Task: estimate the PBEsol+DMFT result for Cu substituting for Co (site 4 of 5) in Co5Pd2Ni (R3m) (20% Cu).
Answer: largest long-lived d-shell local moment in the paramagnetic state 1.369 Bohr magnetons and largest instantaneous d-shell magnetic moment 1.798 Bohr magnetons

Q: What does r²SCAN give for tetragonal MnReAl (I4mm, tetragonal)?
A: The volume is 13 Å³/atom.

Task: estimate the r²SCAN result for the (11-20) facet of rhombohedral IrRh₂Ni₂Al₅ (R3m, rhombohedral) (4.2-Å-thick slab).
Answer: average nearest-neighbor distance ⟨d_NN⟩ 2.495 Å, vertical distance between the film's topmost and bottommost nuclei 2.243 Å and min. internuclear distance 2.462 Å

Q: What does HSE06 give for a Tl-on-Al substitution (TlAl) (next to 2 Al and 10 Pt) in orthorhombic Pt₅Al₃ (Pbam, orthorhombic) (substitution level 1/12)?
A: The DOS within ~0.4 eV of E_F is 0.228 states/eV per atom.

Q: What does HSE06 give for a neutral vacancy on the Ru sublattice (VRu) in orthorhombic ZrRuAl (Cmcm, orthorhombic) (vs. pure elements, 36 atoms/cell) (remark: doubtful: it includes the strain energy of another functional's geometry)?
A: The defect formation energy is 2.6 eV.

Task: estimate the BLYP result for a neutral Bi-on-Ag antisite (site 5 of 7) in AuAg14Bi (Amm2) (32-atom cell, from the pure elements) (remark: doubtful: it includes the strain energy of another functional's geometry).
Answer: defect formation energy 1.3 eV

Task: estimate the HISS result for rhombohedral molybdenum diboride.
Answer: DOS within ~0.4 eV of E_F 0.243 states/eV per atom

Task: estimate the HSE06 result for the (010) surface of Sn6AsTe3S2 (C2/m) (6.4 Å film).
Answer: E_vac − E_F 4.4 eV

Q: What does r²SCAN give for a Ta-on-Sn substitution (TaSn) in Ruddlesden–Popper Ba₃Sn₂O₇ (substitution level 1/4)?
A: The a-axis lattice constant is 4.168 Å, the c is 21.88 Å, the average nearest-neighbor distance at the 6-coordinate dopant site is 2.004 Å and the volumetric strain based on volume per atom is 2.412 %.

Task: estimate the HSE06 result for monoclinic Ti₂Nb₆GaB₇ (Cm, monoclinic) (near pair).
Answer: DOS within ~0.4 eV of E_F 0.231 states/eV per atom

Task: estimate the HSE06 result for monoclinic Sc₅SnTe₅ (C2/m, monoclinic).
Answer: DOS within ~0.4 eV of E_F 0.241 states/eV per atom

Task: estimate the MACE-MPA-0 (machine-learned potential) result for a Pd-on-Rh substitution (PdRh) in tetragonal ScRhGa₅ (P4/mmm, tetragonal) (substitution level 1/4).
Answer: substitution energy E_sub 0.5 eV